DFT results

unpassivated a-HfO2 slab without adsorbates, reaction [C2H6N]* + Ru(EtCp)2 → EtCp* + [C2H6N]Ru(EtCp) (Ru(EtCp)2 = bis(ethylcyclopentadienyl)ruthenium) at a full inhibitor layer of (dimethylamino)trimethylsilane (bound by SiMe3(NMe2) → SiC3H9* + C2H6N*; 0.8 per nm²), surface cell area 1.19 nm², p = 10 Pa; transition-state theory on optB88-vdW//r2SCAN+rVV10 (remark: not checked against measurements; an unconfirmed saddle; one patch of a glass that a learned potential made; the separated products may be too high; with estimated vibrations); log10 of the net turnover frequency in s⁻¹ at 150 °C, neglecting competing reactions -28.8; log10 of the net turnover frequency in s⁻¹ at 250 °C, neglecting competing reactions -23.1; log10 of the net turnover frequency in s⁻¹ at 350 °C, neglecting competing reactions -19.4
clean TiN(100), reaction C4H10O3P* + H2O → BuPO3H2 + OH* at a full inhibitor layer of butylphosphonic acid (bound by BuPO3H2 → PC4H10O3* + ½ H2; 5.6 per nm²), lateral cell area: 1.78 nm²; r2SCAN+rVV10 (remark: this method missed its lab check on layers' densities and losses; a higher saddle may lie on the way); transition-state energy referenced to the reactants at infinite separation 1.50 eV